hexagonal Sb2Te (space group P-3m1, no. 164) by SOGGA => density of electronic states g(E) within roughly 0.4 eV on either side of the Fermi level 0.167 states/eV per atom
C1 Co1 La1 (space group P21/c, no. 14), (010) facet, 6.2 Å film by PBEsol => electron affinity (EA) 2.35 eV
B1 Li1 Mg1 N2 (space group I-4m2, no. 119) by HSE06 => volume per atom 12.6 A^3/atom
Al1 O1 Sr3 (space group Pm-3m, no. 221) by r2SCAN+rVV10 => ΔHf -1.31 eV atom⁻¹